Simulation summary

compound	space group	case	functional	remark	result	experiment
Cs2AgAuO2	Fmmm	-	PBEsol	-	polycrystalline shear wave velocity 1.218 km/s; elastic Debye temperature θD 137.0 K	-
ordered Ta0.5Nb0.5N	Pmm2	C_N (next to 4 Nb and 2 Ta), 25% C	SCAN	-	density of states N(E) averaged over approximately EF ± 0.4 eV 0.325 states/eV per atom	-
LaYGeI2	R3m	freestanding sheet, 1 layer	MACE-MPA-0+D3(BJ) (machine-learned potential)	-	formation energy per atom -1.41 eV per atom	-
MnP-type PdSi	-	-	r²SCAN	doubtful: it includes the strain energy of another functional's geometry	formation energy per atom -0.51 eV per atom	formation enthalpy = -0.28 eV/atom
In2Ga3AlSb6	Pm	-	MS2	doubtful: it includes the strain energy of another functional's geometry	energy relative to the composition-weighted average of In5AlSb6 and Ga5AlSb6 in their Pm forms 11.96 meV per atom	-
ordered Hg0.5Zn0.5Se	P3m1	-	HSE06	-	calculated minimum direct band gap 0.827 eV	-
MgZn2Te3	Imm2	-	LDA	doubtful: it includes the strain energy of another functional's geometry	formation energy per atom -0.52 eV per atom	-
YSc4AlN6	Pm	-	PBEsol	-	density 4.654 g cm⁻³; ⟨dNN⟩ 2.184 Å; lattice parameter a 5.526 Å; cell length b 3.163 Å; unit-cell edge length c 7.753 Å; ∠(a, c) of the conventional cell 90.55 deg	-
zinc-blende Si0.5Ge0.5	F-43m	(110) surface, 9.9 Å film, hydrogen-capped	LDA	-	IP 4.65 eV	-
alpha-quartz SiO2	-	(0001) surface, 5.5 Å film	PBE	-	IP 8.23 eV	SiO2 (amorphous): ionisation energy = 9.4 eV
Ti2SnO6	C222	-	SevenNet-0 (machine-learned potential)	doubtful: the cell and its end members may not have kept one structure	energy relative to the composition-weighted average of TiO2 and SnO2 in their P6222 forms -31.90 meV per atom	-
HfNbS4	P-3m1	Ta_Nb, 1 in 4	LDA	-	density of states N(E) averaged over approximately EF ± 0.4 eV 0.336 states/eV per atom	-
TiNbSi4	F222	(110) surface, 4.1 Å film	r²SCAN	-	work function φ 4.12 eV	-
HfZrTiSe6	P3m1	Sc substituting for Hf, 1 in 4	PET-OMat-S (machine-learned potential)	doubtful: it includes the strain energy of another functional's geometry	energy of substitution 0.04 eV	-
Ga6N5P	Cm	-	PBEsol	-	incompressibility 158 GPa	-
PtNiCu2	Pmm2	(110) surface, 6.3 Å film	PBEsol	-	specific surface energy 1.84 J/m^2	-
zinc-blende SnC	-	(110) surface, 5.3 Å film, hydrogen-capped	LDA	-	IP 4.85 eV	-
NbSnTe4	P2/m	Pt substituting for Sn, 1 in 4	PBE+D3(BJ)	-	density of states N(E) averaged over approximately EF ± 0.4 eV 0.472 states/eV per atom	-
ordered In0.5Ga0.5Se	P6_3mc	-	r2SCAN+D4	-	harmonic mean of the directional hole effective masses 0.266 m0	-
YSc4GaN6	P2/m	-	PBEsol	-	Voigt–Reuss–Hill shear modulus 130.5 GPa; Hill-averaged Young's modulus 321.3 GPa; νH 0.231	-
wurtzite InN	P63mc	Pb substituting for In, 25% Pb	r²SCAN	doubtful	total spin moment per cell 0.094 μ_B; highest spin moment of any atom 0.043 μ_B	-
Sb2Se3	-	Ge_Sb (6-fold site) in a sheet, 6.25% Ge	PW91	-	calculated max. energy gap near EF 0.570 eV; calculated electronic gap between occupied and empty levels 0.092 eV	-
TaPO5	-	(100)-cut slab, about 10 Å thick (on the ordered crystal's own axes), with S for the outermost O	HSE06@PBE	-	calculated minimum direct band gap 2.824 eV	-
CdHg2ZnS4	Cm	-	HSE06@PBE	-	calculated minimum direct band gap 1.216 eV	-
3R-TaSe2	R3m	freestanding sheet, 1 layer	LDA	-	density of states N(E) averaged over approximately EF ± 0.2 eV 0.785 states/eV per atom	-
Cd3Se2Te	Cmc2_1	(110) surface, 8.7 Å film	HSE06@PBE	-	calculated minimum direct band gap 2.203 eV	-
β-GaS	-	freestanding sheet, 1 layer	r2SCAN+D3(BJ)	-	electron affinity 3.73 eV	-
ordered AlP0.5As0.5	R3m	V_Al^0 (next to 1 As and 3 P), under +1.2% of biaxial strain in the (0001) plane ({111} on the underlying cubic axes), 52-atom cell	PBEsol	-	average outward displacement of the defect's nearest neighbors -0.157 Å; maximum host-atom displacement 0.514 Å	-
monoclinic HfO2	P21/c	neutral Hf interstitial, 24-atom cell, O-rich	SevenNet-l3i5 (machine-learned potential)	-	formation enthalpy 16.49 eV	-
LiBr	I4/mmm	Te substituting for Br, under +2% of biaxial strain in the (001) plane, 1 in 16	PBEsol	-	total spin moment per cell 1 μ_B; highest spin moment of any atom 0.374 μ_B	-
ordered Sn0.5Si0.5C	P3m1	Sb_Sn (site 1 of 2), 1 in 8	PBE	-	energy of substitution 1.63 eV	-
BiSbS3	C2/m	-	PBE+D3(BJ)	-	average interlayer distance d 8.786 Å	-